Calculated properties

SnNbHf (I4/mmm, #139), (100) surface, 8.0 Å film; r²SCAN+SOC; WF 4.4 eV
CuZrLa (Cmcm, #63), (001) surface, 7.4 Å film; DFT-PBEsol; WF 3.5 eV
Sc2Ge (P4/nmm, #129), (001) surface, 7.4 Å film; DFT (LDA); WF 3.4 eV
PdAuCuSn2, (11-20) film, about 9 Å thick (on the ordered crystal's own axes), with In for the outermost Sn; DFT-r2SCAN; WF 4.5 eV
Cu2RuTa (I4/mmm, #139), (100) surface, 3.6 Å film; DFT-HSE06; WF 4.2 eV
Sn4AuCo, slab model of the (10-10) surface, about 8 Å thick ({211} on the underlying cubic axes), with Bi for the outermost Sn; optB86b-vdW (remark: doubtful: a label or description may not fit the structure that was computed); WF 4.4 eV
Al2CuPd6 (Fmmm, #69), (001) surface, 18.2 Å film; DFT-r2SCAN; WF 4.8 eV
NbNiGe (Pnma), (100) surface, 6.2 Å film; r²SCAN+rVV10; WF 4.8 eV